DFT results

La4Co3RuSi4 in P-4m2 by r²SCAN → K$_{0}$ 54 GPa
triclinic TiTlCs$_{2}$Cl$_{6}$ in #2 by r²SCAN+U+rVV10 shifted to the HSE06 gap → long-wavelength index of refraction 1.80, optical dielectric constant 3.25, refractive index at a wavelength of 589 nm 1.85, long-wavelength refractive-index anisotropy 0.015, Δn(589 nm) 0.015, direct absorption onset at α = 1 μm⁻¹ 2.92 eV
MgAg4Ga in P4/mmm by r²SCAN → 4d-projected local density of states at the Fermi level per eV per silver atom 0.038, 4s-projected local density of states at the Fermi level per eV per gallium atom 0.10, 4p-projected local density of states at the Fermi level per eV per gallium atom 0.37
orthorhombic Sn$_{2}$Au$_{8}$Ca in #71 by r²SCAN → imaginary part of the interband dielectric function at 0.5 eV 83, imaginary part of the interband dielectric function at 0.75 eV 74, imaginary part of the interband dielectric function at 1 eV 52, imaginary part of the interband dielectric function at 1.25 eV 41, imaginary part of the interband dielectric function at 1.5 eV 29, imaginary part of the interband dielectric function at 2 eV 18
orthorhombic ErTbSe$_{2}$Br$_{2}$ in #25 by r²SCAN+rVV10 → m*$_{DOS}$,h 1.8 m₀, effective density of states in the valence band at 300 K 6.1e+19 per cm³, energy separation between the two highest valence bands 0.00 eV
triclinic C$_{4}$H$_{12}$F$_{6}$N$_{10}$Si in #2 by r²SCAN+rVV10 → m$_{e}$* at 19° from [101] 1.6 m₀, m$_{e}$* at 6° from [11−1] 3.8 m₀, m$_{e}$* at 13° from [011] 11 m₀
orthorhombic Ti$_{2}$YLaO$_{6}$ in #26 by HSE06 → calculated E$_{g}$ (direct) 2.19 eV
tetragonal CuRh$_{3}$La$_{2}$Si$_{4}$ in #115 by r²SCAN → La 5d orbital occupancy per atom 2.2, mean energy of the filled lanthanum 5d states measured from the Fermi level -2.74 eV, La 4f orbital occupancy per atom 0.2, mean energy of the filled lanthanum 4f states measured from the Fermi level -1.98 eV, Rh 4d orbital occupancy per atom 8.4, mean energy of the filled rhodium 4d states measured from the Fermi level -2.91 eV
monoclinic AuPd$_{2}$Sc$_{2}$ in #15 by r²SCAN → Pd–Pd nearest-neighbor distance 2.67 Å, Sc–Au nearest-neighbor distance 2.77 Å
monoclinic TcLaBaN$_{4}$ in #11 by r²SCAN → magnitude of the La quadrupole coupling constant 58.1 MHz, highest La NQR frequency 11.8 MHz, electric field gradient (EFG) V$_{zz}$ at technetium nuclei -5.46 ×10²¹ V/m², asymmetry parameter of the electric field gradient at Tc 0.02, magnitude of the Tc quadrupole coupling constant 17.0 MHz, highest Tc NQR frequency 2.84 MHz
CdSbP in C2 by r²SCAN+rVV10 → atomic volume 26.3 Å^3/atom
monoclinic MoAgO$_{3}$F in #11 by r²SCAN → K/μ 4.56, speed of longitudinal sound waves 4.20 km/s, S-wave velocity V$_{S}$ 1.73 km/s, v$_{m}$ 1.96 km/s, T$_{Debye}$ 241 K, κ$_{ph}$,min 0.73 W m⁻¹ K⁻¹
tetragonal LaCaB$_{12}$ in #123 by r²SCAN → reflectance at 450 nm 29 %, reflectance at 550 nm 27 %, reflectance at 633 nm 18 %, reflectance at 650 nm 16 %
Ba5RhAu2 in Pbam by r²SCAN → Fermi-level density of states g(E$_{F}$) in the presence of SOC 0.74 per eV per atom
NASICON-type cesium zirconium phosphate by r²SCAN → Cs 5p orbital occupancy per atom 6.0, DOS-weighted average of E − E$_{VBM}$ over occupied Cs 5p states -5.47 eV, Zr 4d orbital occupancy per atom 1.7, DOS-weighted average of E − E$_{VBM}$ over occupied Zr 4d states -3.80 eV, P 3p orbital occupancy per atom 1.0, DOS-weighted average of E − E$_{VBM}$ over occupied P 3p states -4.92 eV
monoclinic AgNiLa$_{2}$ in #11 by r²SCAN → K$_{0}$ 52 GPa